* gaseous SbCl4, name: antimony tetrachloride: ωB97X-D3(BJ) shortest center-to-ligand Sb-Cl distance 2.291 Å, largest Sb–Cl separation between centre and ligand 2.394 Å, smallest ∠(Cl–Sb–Cl) 99 °, maximum Cl-Sb-Cl angle 152 °
* gaseous SbCl2(NMe2)⁻, doublet, anion of: dichloro(dimethylamido)antimony: ωB97X-D3(BJ) shortest center-to-ligand Sb-Cl distance 2.609 Å, largest Sb–Cl separation between centre and ligand 2.631 Å, antimony–nitrogen distance 2.023 Å, chlorine–antimony–chlorine angle 171 °, smallest Cl–Sb–N bond angle 88 °, widest Cl–Sb–N angle 91 °